DFT results

SrAu2Ge2 in No. 129, (110) face, 6.7 Å thick film by r2SCAN+SOC => computed band gap 0.00 eV
WPt2 in No. 63, (001) face, 6.8 Å thick film by HSE03 => computed band gap 0.00 eV
Pt3Ni in I4/mmm, (100) surface, 5.7 Å film by DFT (r2SCAN) => computed band gap 0.00 eV
HfAgGe2 in No. 129 by rMGGAC => computed band gap 0.00 eV
CsLiZrF6 in No. 149, (11-20) face, 5.5 Å thick film by hybrid DFT (HSE06) => computed band gap 8.88 eV
Ga4BiSb3 in No. 215 by DFT-PBEsol => computed band gap 0.00 eV
Hg2Zn3SeTe4 in No. 160, (11-20) face, 6.5 Å thick film by hybrid DFT (HSE06) => computed band gap 1.91 eV
Mg5Rh4Ga2 in P-1 by DFT-PBEsol => computed band gap 0.00 eV
RhZn2Al6 in No. 189, (10-10) face, 12.3 Å thick film by DFT-PBEsol => computed band gap 0.00 eV
La3Pt2Ge4 in No. 12, (010) face, 8.7 Å thick film by hybrid DFT (HSE06) => computed band gap 0.00 eV
Ca3Mg2Zn2, (100) film, about 11 Å thick (on the ordered crystal's own axes), with In for the outermost Mg by HISS => computed band gap 0.00 eV
PbSn4Se5 in No. 12 by LAK => computed band gap 0.00 eV
CaSiSeO6 in No. 149 by hybrid DFT (HSE06) => computed band gap 5.33 eV
Ca3MgLa2Pt4 in No. 21 by DFT (r2SCAN) => computed band gap 0.00 eV
AgAs2 in No. 14, (001) face, 15.4 Å thick film by vdW-DF-cx (remark: doubtful: the gap is so narrow that the bands may be crossed or inverted) => computed band gap 0.08 eV
Hf2Mo3Ge4 in P21/c by HISS => computed band gap 0.00 eV
V5Cr4 in I4/mmm, (110) surface, 6.1 Å film by HSEsol => computed band gap 0.00 eV
SrSn2Te3 in No. 12, (010) face, 20.5 Å thick film by N12 => computed band gap 0.23 eV
Sc2S in No. 194, (10-10) face, 5.9 Å thick film by HSEsol => computed band gap 0.00 eV
InGaPSb in No. 25, (100) face, 10.5 Å thick film by rev-vdW-DF2 => computed band gap 0.34 eV
YIr2O6 in No. 162, (11-20) face, 10.4 Å thick film by MS-B86bl (remark: not the ground state; doubtful: the cells may differ in a second way, such as a distortion that only some of them made, so their differences needn't come from the stated change) => computed band gap 0.00 eV
Zr4PdPt3Ge4 in No. 6 by v2-sregTM => computed band gap 0.00 eV
CsBeCl3 in No. 12, (110) face, 20.9 Å thick film by DFT (r2SCAN) => computed band gap 6.21 eV
EuS2 in Immm by DFT (r2SCAN) => computed band gap 0.00 eV
NiCuF6 in No. 148, (11-20) face, 7.3 Å thick film by DFT (r2SCAN) (remark: doubtful) => computed band gap 0.34 eV
CuNiO2 in No. 98 by hybrid DFT (HSE06) => computed band gap 0.00 eV [experiment: CuNiO2 (phase not stated): band gap 2.4 eV (sol-gel film, grain size 115 nm)]
ZrTaRu, (110) film, thickness of about 11 Å, with substitution of the outermost Ru by Fe by hybrid DFT (HSE06) => computed band gap 0.00 eV
Y2SnN in No. 166 by hybrid DFT (HSE06) => computed band gap 0.00 eV
TlGeF2Br in P21/m by GW (G₀W₀@r2SCAN) => computed band gap 4.35 eV
Mo4Pd5Pt3 in No. 5 by vdW-DF-C09 => computed band gap 0.00 eV
Ru3OsP2O10 in No. 12 by N12 => computed band gap 0.00 eV
BiSb3S2Te4 in No. 6 by rev-vdW-DF2 => computed band gap 0.22 eV